First-principles data

[DFT-LDA] trigonal ScCu2InO4 in P-3m1: me* = 0.51 m₀
[GGA-PBEsol] orthorhombic ordered Cd0.75Zn0.25S0.75Se0.25 in Ima2, Al_Zn defect, 1 in 4: length of lattice vector a = 8.182 Å, b lattice parameter = 8.203 Å, lattice constant c = 11.58 Å, average of the 4 shortest interatomic distances from the doping site = 2.332 Å, change in average atomic volume = 1.169 %